Q: What does rev-vdW-DF2 give for the reaction Ru(CH2CHCH2)2(cod)* + O* → Ru(CH2CHCH2)(CH2CHCH)(cod)* + OH* on Ru(0001) (cod: 1,5-cyclooctadiene) (remark: this method missed its lab check; a lower path, on which other bonds change too, may exist)?
A: The transition-state energy relative to the separately adsorbed reactants is 1.24 eV.

Q: What does rev-vdW-DF2 give for the reaction MoO2Br2* + H* → MoO2Br* + HBr* on Mo(110) precovered with 10.7 H per nm² (1.12 nm² cell) (remark: this method missed its lab check on clean surfaces' barriers; it may split as it lands; only an estimate, as no saddle converged)?
A: The transition-state energy relative to the separately adsorbed reactants is 2.75 eV.